one Ir atom adsorbed on 4% biaxially tensile-strained free-standing pristine graphene, in its adsorbed configuration by r2SCAN+rVV10 → Bader charge of Ir 0.15 e, Hirshfeld moment of Ir 1.02 μB, net spin moment 1 μB, shortest Ir-C distance 2.05 Å
(0001) face of beta-Si3N4 bearing 6.0 NH2 and 6.0 NH species per square nanometre, C atom (in C4H14N3Zr; bonded to 3 H and N; one of 4 alike) of the adsorbed product of the step N-Zr(NMe2)3* + NH3 → N-Zr(NH2)(NMe2)2* + HNMe2 (earlier: Zr(NMe2)4 binds at N-H and loses NMe2 as HNMe2), adsorbed at a surface density of 0.67 × 10¹⁴ per cm² by r2SCAN ΔSCF on r2SCAN+rVV10 geometries (remark: not checked against measurements; the product may have lower forms) → core-level C 1s binding-energy shift (relative to C bonded to 3 H and N in gaseous Zr(NMe2)4) -1.77 eV, initial-state part of the C 1s shift (relative to C bonded to 3 H and N in gaseous Zr(NMe2)4) -0.88 eV, final-state (screening) part of the C 1s shift (relative to C bonded to 3 H and N in gaseous Zr(NMe2)4) -0.89 eV